First-principles data

Calculations on HfZn2 [Fd-3m] (constrained to the HfW2 lattice) with GGA-PBE yield a mean density of states in a window of roughly ±0.2 eV centred on EF of 1.190 states/eV per atom. Calculations on BiSb [Fm-3m] with GGA-PBEsol (remark: doubtful) yield a mean density of states in a window of roughly ±0.2 eV centred on EF of 0.235 states/eV per atom and a Fermi-surface average of vF of 6.744 10⁵ m/s. With r²SCAN, we obtain for W3Mo4 [R3m] (+1.5% [0001] uniaxial strain) a mean density of states in a window of roughly ±0.2 eV centred on EF of 0.480 states/eV per atom. Calculations on CrCdTe2 [R3m] (constrained to the CrMnTe2 lattice) with BLYP yield a mean density of states in a window of roughly ±0.2 eV centred on EF of 0.525 states/eV per atom, a Fermi-surface average of vF of 3.317 10⁵ m/s, a DOS spin polarization near EF of 100 % and a largest local magnetic moment (spin contribution) of 4.082 μ_B. Calculations on Pt4GeSi3 [R3m] with PW91 yield a mean density of states in a window of roughly ±0.2 eV centred on EF of 0.214 states/eV per atom. Calculations on hexagonal MoP (+2.25% shear, axes [1-100] and [11-20]) with PW91 yield a mean density of states in a window of roughly ±0.2 eV centred on EF of 0.407 states/eV per atom and a Fermi-surface average of vF of 5.988 10⁵ m/s. Calculations on HfZrAs3Se [P4mm] (+3% biaxial strain in the (110) plane) with r²SCAN yield a mean density of states in a window of roughly ±0.2 eV centred on EF of 0.176 states/eV per atom. Calculations on Pd3Bi2Te2 [R-3m] with LAK yield a mean density of states in a window of roughly ±0.2 eV centred on EF of 0.347 states/eV per atom. Calculations on Mg6LuSc [P-6m2] (+3.6% shear, axes [11-20] and [0001]) with GGA-PBE yield a mean density of states in a window of roughly ±0.2 eV centred on EF of 0.861 states/eV per atom. With PBE+SOC, we obtain for AsNbTe4 [Cmmm] (at 0.5 gigapascals) (remark: doubtful) a mean density of states in a window of roughly ±0.2 eV centred on EF of 0.483 states/eV per atom. Calculations on AlBAs2 [Pmma] with LDA (remark: doubtful) yield a mean density of states in a window of roughly ±0.2 eV centred on EF of 0.057 states/eV per atom. Calculations on PtCu2 [C2/m] ((001)-plane biaxial strain: +3%, cell clamped out of plane) with GGA-PBE yield a mean density of states in a window of roughly ±0.2 eV centred on EF of 0.456 states/eV per atom, a strain energy per atom of 24.42 meV atom⁻¹ and an avg. in-plane stress (+ = tension) of 9.388 GPa.